Calculated properties

PBEsol predicts that Zn₄SSeTe₂ in Cm, monoclinic has an electron effective mass of 0.10 m0.
PBEsol gives TiScN₂ in R3̄m, rhombohedral a frequency of the lowest Γ-point optical mode (negative values denote imaginary frequencies) of 228.8 cm-1, a phonon resistivity ρ_ph perpendicular to c at T = 300 K of 13.53 micro-ohm cm, a 300 K lattice-scattering resistivity along c of 12.44 micro-ohm cm, an EPC constant λ of 0.424 and an electron MFP at 300 K of 7.700 nm.